{"formula": "Bi3TaO7", "sg": "P-1, triclinic", "measured": "Bi3TaO7 (phase not stated): density 9.327 g/cm³ (from XRD lattice parameters)", "xc": "r²SCAN+rVV10", "density [g/cm^3]": 9.17, "decomposition energy (negative if stable) [meV/atom]": 43, "cohesive energy [eV per atom]": 5.20}
{"formula": "GdSbTe3", "sg": "R3m, rhombohedral", "xc": "DFT (r2SCAN)", "magnetic moment [μB per atom]": 0.00}